First-principles data

formula & space group & case & theory & remark & result \\
\hline
Zr2PtH2 (zirconium platinum hydride) & I4/mmm, no. 139 & - & vdW-DF2 & - & density of states within about 0.2 eV of the Fermi level 0.776 states/eV per atom; shear modulus (Hill average) 28.77 GPa; Young's modulus (Hill average) 80.32 GPa; elastic constant C11 155.4 GPa; elastic constant C12 104.5 GPa; elastic constant C13 116.9 GPa \\
FeNi3S4 (iron nickel sulfide) & P-43m, no. 215 & - & BEEF-vdW & - & density of states within about 0.2 eV of the Fermi level 0.641 states/eV per atom; spin polarisation near the Fermi level 35.56 %; largest spin moment on one atom 1.365 μB \\
GeMoO2 & R-3m, no. 166 & -1% [11-20] uniaxial strain & HSE06 hybrid DFT & doubtful & density of states within about 0.2 eV of the Fermi level 0.271 states/eV per atom \\
Sc2S & P4/nmm & - & WC & - & density of states within about 0.2 eV of the Fermi level 0.810 states/eV per atom \\
intermetallic ScRhNiGa & F-43m, no. 216 & - & HISS & - & density of states within about 0.2 eV of the Fermi level 0.541 states/eV per atom; mean Fermi velocity 5.258 10⁵ m/s \\
Ca2Pt3Sn & R-3m & - & HSE06 hybrid DFT & - & density of states within about 0.2 eV of the Fermi level 0.325 states/eV per atom \\
ZrTaC (zirconium tantalum carbide) & C2/m, no. 12 & - & r2SCAN meta-GGA & - & density of states within about 0.2 eV of the Fermi level 0.537 states/eV per atom; Drude plasma energy (mean over directions) 3.292 eV; resistivity times mean free path, ρλ (mean over directions) 17.11 10⁻¹⁶ Ω m² \\
Al3CoNiPtZr3 & P-6, no. 174 & - & DFT (PBEsol) & - & density of states within about 0.2 eV of the Fermi level 0.473 states/eV per atom; shear modulus (Hill average) 63.10 GPa; Young's modulus (Hill average) 167.0 GPa; elastic constant C11 245.0 GPa; elastic constant C12 86.64 GPa; elastic constant C13 144.1 GPa \\